compound	method	remark	result
SnSb2Te4(0001)/ScAl3N4(010) [wurtzite (11-20)] interface	r2SCAN+rVV10	-	ideal work of separation (W_sep) 0.47 J m⁻²; closest atomic contact across the interface 2.93 Å; interface dipole Δ 0.04 eV
Ti2AlC(0001) deposited on CaZrO3(100)	r2SCAN+rVV10 with HSE06 band edges	this method failed a lab check: a barrier's change between two metals on one substrate	n-type barrier height 0.71 eV; p-type barrier height 4.92 eV
monolayer BiOCl on NbSe2	r2SCAN+rVV10 with HSE06 band edges	this method failed a lab check: a barrier's change between two contacts, against spectra	p-type barrier height 2.461 eV
Rh(111) on KBr(001) (rock salt structure)	r2SCAN+rVV10 with HSE06 band edges	-	n-type barrier height 2.24 eV
NiGe(001) deposited on Sc2Si2O7(010)	r2SCAN+rVV10 with HSE06 band edges	this method failed a lab check: a barrier's change between two metals on one substrate	n-type barrier height 2.23 eV; p-type barrier height 4.16 eV
HfSSe on MoS2	r2SCAN+rVV10 with HSE06 band edges	-	conduction band lineup (HfSSe measured from MoS2) -0.621 eV
hexagonal C(0001) deposited on MgO(100)	r2SCAN+rVV10 with HSE06 band edges	this method failed a lab check: a barrier's change between two metals on one substrate	n-type barrier height 5.02 eV; p-type barrier height 1.68 eV
P42/mnm RuO2(110) on I41md NbP(101)	r2SCAN+rVV10	-	ideal work of separation (W_sep) 2.83 J m⁻²; closest atomic contact across the interface 1.67 Å; contact potential 0.98 eV
CaZn2P2(0001)/MgO(100) junction	r2SCAN+rVV10 with HSE06 band edges	-	valence band lineup (CaZn2P2 measured from MgO) 2.47 eV; conduction band lineup (CaZn2P2 measured from MgO) -2.73 eV
YH2(110) deposited on FeAs2(010)	r2SCAN+rVV10 with HSE06 band edges	this method failed a lab check: a barrier's change between two metals on one substrate	n-type barrier height 0.40 eV; p-type barrier height 0.92 eV
β-(AlxGa1−x)2O3 (x = 0.25)–β-AlInxGa1−xO3 (x = 0.25) heterointerface, coherently strained to (001)-oriented β-AlIn0.25Ga0.75O3	a dielectric-dependent hybrid + SOC	this method failed a lab check: barrier for holes	valence band lineup (β-Al0.5Ga1.5O3 measured from β-AlIn0.25Ga0.75O3) 0.129 eV
CdS0.8125Se0.1875/MgSe on InP(001)	HSE06 + SOC	-	conduction band lineup (MgSe measured from CdS0.8125Se0.1875) 1.234 eV; valence band lineup (CdS0.8125Se0.1875 measured from MgSe) 0.384 eV; computed Eg(CdS0.8125Se0.1875) 1.905 eV; computed Eg(MgSe) 3.524 eV